| crystal | symmetry | functional | result | measured |
|---|---|---|---|---|
| Co4NiPt intermetallic | C2, #5 | r2SCAN | ρ 11.72 g/cm^3; energy above the lowest-energy combination of other phases 44 meV atom⁻¹; energy of cohesion 4.92 eV per atom; electronic DOS g(EF) 0.71 per eV per atom | - |
| Ta2Fe3AlSb (tantalum iron aluminum antimonide) | R3m, #160 | r2SCAN | ρ 11.01 g/cm^3; energy above the lowest-energy combination of other phases 95 meV atom⁻¹; energy of cohesion 5.28 eV per atom | - |
| Gd2W3O12 (gadolinium tungsten oxide) | Pbcn, #60 | r2SCAN | ρ 4.73 g/cm^3; energy above the lowest-energy combination of other phases 32 meV atom⁻¹; energy of cohesion 6.69 eV per atom | Gd2W3O12 (C2/c): density = 7470 kg/m³ |
| FeTaO4 (iron tantalum oxide) | Pmma, #51 | r2SCAN+U | ρ 6.65 g/cm^3 | - |